Computed values

With r²SCAN+rVV10 shifted to the HSE06 gap, we obtain for Ba₄GeI₄ [C2/m] a 589 nm index of refraction with vibration direction approximately normal to (100) of 2.01, an index of refraction for b-polarized light (589 nm) of 2.16 and a refractive index n for 589 nm light polarised at 3° to the c axis of 2.22.
Calculations on ZnAg₂BaF₈ [P1̄] with r²SCAN shifted to the HSE06 gap yield a refractive index n for 589 nm light polarised at 48° to the c axis of 1.56, a refractive index n for 589 nm light polarised at 49° to the c axis of 1.84 and a refractive index at 589 nm in a direction 39° from the a axis of 1.91.
With r²SCAN+rVV10 shifted to the HSE06 gap, we obtain for C₇H₆ClNO₄S [P1̄] a refractive index n for 589 nm light polarised at 43° to the c axis of 1.57, a n (λ = 589 nm, E at 34° to b) of 1.94 and a refractive index at 589 nm in a direction 40° from the a axis of 2.04.
With r²SCAN shifted to the HSE06 gap, we obtain for Ba6O5Se [C2/m] a refractive index n for 589 nm light polarised at 16° to the c axis of 2.07, an index of refraction for b-polarized light (589 nm) of 2.08 and a refractive index at 589 nm in a direction 36° from the a axis of 2.08.
With r²SCAN+rVV10 shifted to the HSE06 gap, we obtain for C₇H₆CuN₅ [P2₁] a refractive index n for 589 nm light polarised at 31° to the c axis of 1.82, an index of refraction for b-polarized light (589 nm) of 1.91 and a refractive index at 589 nm in a direction 55° from the a axis of 1.95.
Calculations on NaTcCl5 [C2/c] with r²SCAN+rVV10 shifted to the HSE06 gap yield a refractive index at 589 nm in a direction 3° from the a axis of 2.24, a refractive index at 589 nm for light polarized nearly perpendicular to the ab plane of 2.28 and an index of refraction for b-polarized light (589 nm) of 2.31.
With r²SCAN shifted to the HSE06 gap, we obtain for ScAgSi₂O₆ [C2/c] a refractive index n for 589 nm light polarised at 27° to the c axis of 1.78, an index of refraction for b-polarized light (589 nm) of 1.80 and a refractive index at 589 nm in a direction 44° from the a axis of 1.82.
With r²SCAN shifted to the HSE06 gap, we obtain for Ba₆Na₂Si₄O₁₅ [P2₁/c] a nc(589 nm) of 1.75, a RI (589 nm, ⊥ bc plane) of 1.77 and an index of refraction for b-polarized light (589 nm) of 1.77.
Calculations on PdS₆I₂ [P1̄] with r²SCAN+rVV10 shifted to the HSE06 gap yield a refractive index at 589 nm in a direction 14° from the a axis of 2.68, a n (λ = 589 nm, E at 54° to b) of 3.24 and a refractive index n for 589 nm light polarised at 23° to the c axis of 3.41.
With r²SCAN shifted to the HSE06 gap, we obtain for RbScS2 [R-3m] a no(589 nm) of 2.41 and a nc(589 nm) of 2.25.
Calculations on BaB₄Se₇ [Pmn2₁] with r²SCAN shifted to the HSE06 gap yield a refractive index for 589 nm light polarised parallel to the a-axis of 2.75, an index of refraction for b-polarized light (589 nm) of 2.71 and a nc(589 nm) of 2.78.
With r²SCAN+rVV10 shifted to the HSE06 gap, we obtain for C₄H₄ClN₃ [P2₁/c] a RI (589 nm, ⊥ bc plane) of 1.58, an index of refraction for b-polarized light (589 nm) of 1.80 and a nc(589 nm) of 2.03.
With r²SCAN shifted to the HSE06 gap, we obtain for MgAgP₂O₇ [C2] a refractive index at 589 nm in a direction 29° from the a axis of 1.80, an index of refraction for b-polarized light (589 nm) of 2.71 and a refractive index n for 589 nm light polarised at 43° to the c axis of 2.95.
Calculations on CaAgLiCl₄ [Imma] with r²SCAN shifted to the HSE06 gap yield a refractive index for 589 nm light polarised parallel to the a-axis of 1.73, an index of refraction for b-polarized light (589 nm) of 1.77 and a nc(589 nm) of 1.75.
With r²SCAN shifted to the HSE06 gap, we obtain for alpha-stannous fluoride [C2/c] an index of refraction for b-polarized light (589 nm) of 1.87, a refractive index n for 589 nm light polarised at 21° to the c axis of 1.93 and a refractive index at 589 nm in a direction 41° from the a axis of 1.98.
With r²SCAN+rVV10 shifted to the HSE06 gap, we obtain for C₁₀H₈Br₂CdI₂N₂ [P2₁/c] a refractive index at 589 nm in a direction 27° from the a axis of 1.76, an index of refraction for b-polarized light (589 nm) of 1.99 and a refractive index n for 589 nm light polarised at 25° to the c axis of 2.08.
With r²SCAN+rVV10 shifted to the HSE06 gap, we obtain for PuCuBaTe₃ [Cmcm] a refractive index for 589 nm light polarised parallel to the a-axis of 3.04, an index of refraction for b-polarized light (589 nm) of 3.03 and a nc(589 nm) of 2.81.
With r²SCAN+rVV10 shifted to the HSE06 gap, we obtain for C₇H₉NO₂S [P1] a refractive index at 589 nm nearly normal to the ac plane of 1.68, a refractive index at 589 nm in a direction 6° from the a axis of 1.74 and a refractive index n for 589 nm light polarised at 8° to the c axis of 1.89.
With r²SCAN+rVV10 shifted to the HSE06 gap, we obtain for TmEr₂Na₃Te₆ [C2/m] a refractive index at 589 nm normal to the ab plane of 2.70, a refractive index for 589 nm light polarised parallel to the a-axis of 3.00 and an index of refraction for b-polarized light (589 nm) of 3.00.
Calculations on Li₃HF₂ [P3m1] with r²SCAN shifted to the HSE06 gap yield a no(589 nm) of 1.47 and a nc(589 nm) of 1.44.
With r²SCAN+U+rVV10 shifted to the HSE06 gap, we obtain for TiMgKCl₆ [C2/c] a refractive index n for 589 nm light polarised at 31° to the c axis of 1.72, a refractive index at 589 nm in a direction 31° from the a axis of 1.74 and an index of refraction for b-polarized light (589 nm) of 1.74.
Calculations on ReCuSr₂O₆ [C2/m] with r²SCAN shifted to the HSE06 gap yield a 589 nm index of refraction with vibration direction approximately normal to (100) of 1.62, an index of refraction for b-polarized light (589 nm) of 2.15 and a refractive index n for 589 nm light polarised at 3° to the c axis of 2.19.
Calculations on BiCaNaCl₆ [P3̄1c] with r²SCAN+rVV10 shifted to the HSE06 gap yield a no(589 nm) of 1.92 and a nc(589 nm) of 1.88.
With r²SCAN shifted to the HSE06 gap, we obtain for Nb₂La₅O₁₂ [C2/m] a nc(589 nm) of 1.90, an index of refraction for b-polarized light (589 nm) of 2.07 and a RI (589 nm, ⊥ bc plane) of 2.17.
With r²SCAN+rVV10 shifted to the HSE06 gap, we obtain for BaSrMnTe3 [Cmcm] a refractive index for 589 nm light polarised parallel to the a-axis of 2.75, an index of refraction for b-polarized light (589 nm) of 2.68 and a nc(589 nm) of 2.75.
With r²SCAN shifted to the HSE06 gap, we obtain for NaCuUS3 [Cmcm] a refractive index for 589 nm light polarised parallel to the a-axis of 2.74, an index of refraction for b-polarized light (589 nm) of 2.28 and a nc(589 nm) of 2.80.
Calculations on C2H9N4O4PS [P-1] with r²SCAN+rVV10 shifted to the HSE06 gap yield a refractive index at 589 nm in a direction 39° from the a axis of 1.52, a n (λ = 589 nm, E at 31° to b) of 1.76 and a refractive index n for 589 nm light polarised at 49° to the c axis of 1.81.
With r²SCAN+rVV10 shifted to the HSE06 gap, we obtain for CsZnCl3 [C2/m] a refractive index at 589 nm in a direction 41° from the a axis of 1.67, a refractive index n for 589 nm light polarised at 40° to the c axis of 1.71 and an index of refraction for b-polarized light (589 nm) of 1.71.
Calculations on C₁₈H₆S₃ [P2₁] with r²SCAN+rVV10 shifted to the HSE06 gap yield an index of refraction for b-polarized light (589 nm) of 1.78, a refractive index n for 589 nm light polarised at 11° to the c axis of 2.58 and a refractive index at 589 nm in a direction 18° from the a axis of 2.60.
Calculations on NpBaS₃ [Pnma] with r²SCAN+rVV10 shifted to the HSE06 gap yield a refractive index for 589 nm light polarised parallel to the a-axis of 2.72, an index of refraction for b-polarized light (589 nm) of 2.68 and a nc(589 nm) of 2.65.
Calculations on Ag₂S₂O₇ (silver pyrosulfate) [P1̄] with r²SCAN shifted to the HSE06 gap yield a refractive index n for 589 nm light polarised at 49° to the c axis of 1.75, a refractive index at 589 nm in a direction 30° from the a axis of 1.75 and a n (λ = 589 nm, E at 15° to b) of 1.76.
Calculations on Ta₂CaBaO₇ [Immm] with r²SCAN shifted to the HSE06 gap yield a refractive index for 589 nm light polarised parallel to the a-axis of 2.04, an index of refraction for b-polarized light (589 nm) of 2.05 and a nc(589 nm) of 2.09.